First-principles data

[a collision-limit estimate on PBE0-D3(BJ)] gas-phase reaction [InMe2(OH)]2 → 2 InMe2(OH) (remark: not checked against measurements): log10 of the upper limit to the high-pressure-limit rate constant (s⁻¹) at 200 °C = -1.2, log10 of the upper limit to the high-pressure-limit rate constant (s⁻¹) at 300 °C = 2.5, log10 of the upper limit to the high-pressure-limit rate constant (s⁻¹) at 400 °C = 5.1
[r2SCAN] α-Al₂O₃ (#167), iridium-on-aluminum substitution, total magnetic moment 1 μB for q = +1 and 0 μB for q = 0: ΔQ in the one-dimensional configuration coordinate diagram (+1/0) = 0.87 amu^½ Å, maximum atomic displacement between charge states +1 and 0 = 0.07 Å
[HSE06//r2SCAN+rVV10] (0001)-oriented GaN with OH (θ = 0.75) and H₂O (θ = 0.25) preadsorbed on separate top Ga atoms, plus HF adsorbed at an areal density of 3.8 × 10¹⁴ cm⁻², removal of one surface atom as NH3(g), periodic surface cell, 1.05 nm² in area (remark: not checked against measurements; a rebuilt layer, which a real surface needn't reach; an upper bound; the polar slab has an unscreened field; the starting surface has a lower form): minimum removal energy over the sites sampled, any ligands coming from the surface = 1.44 eV
[DD-PBE0 on HSE06 geometries] diamond cubic Si (Fd-3m), Ge on Si's site next to Zn on Si's site, charge -1, spin 1/2, about Cs symmetry, nucleus: Si with 4 Si at 2.36 Å, 3.81 Å from the atom with the most spin, mean of 2 alike (remark: sensitive to the k-mesh): spin-up minus spin-down electron count in the atom's Voronoi cell = 0.033 electrons